DFT results

1. tetragonal ordered Mg0.5Cd0.5SnP2 (I-4): r²SCAN+D3(BJ)-ATM formation energy from the elements -0.29 eV atom⁻¹
2. monoclinic GaI4K2Na (P2/m): DFT (r2SCAN) formation energy from the elements -1.40 eV atom⁻¹
3. rhombohedral GaIr3Lu2 (R-3m): DFT (r2SCAN) formation energy from the elements -0.93 eV atom⁻¹
4. tetragonal PdV2 (P4/nmm): DFT (r2SCAN) formation energy from the elements -0.20 eV atom⁻¹
5. tetragonal ordered Rb2S0.5Se0.5 (P4/mmm): DFT-PBEsol formation energy from the elements -1.04 eV atom⁻¹
6. hexagonal Mg6SSe5 (P-62m): DFT (LDA) (remark: doubtful: it includes the strain energy of another functional's geometry) formation energy from the elements -1.32 eV atom⁻¹
7. orthorhombic Ca2MgPt2 (Immm): AM05 formation energy from the elements -0.78 eV atom⁻¹
8. tetragonal K5PS (P4/mmm): BEEF-vdW formation energy from the elements -0.59 eV atom⁻¹